DFT results

OH-terminated α-cristobalite SiO<sub>2</sub>(101) with 4.9 single Si-OH groups per nm², band of the O-H stretch of OH bonded to Al and Si (mixed with the O-H stretch of weakly hydrogen-bonded OH bonded to Si; one mode per cell) at the reacting site after the step O-SiMe3* + Al2Me6 → O-Al2Me5* + SiMe4 (earlier: SiMe3(NMe2) binds at O-H and loses NMe2 as HNMe2), in-plane cell area of 1.6 nm² / r2SCAN+rVV10 (remark: such values missed their lab check in r2SCAN+rVV10; the product may have lower forms; rough for a hydrogen-bonded group) / anharmonic wavenumber ν̃_anh (Morse approximation): 3534 cm^-1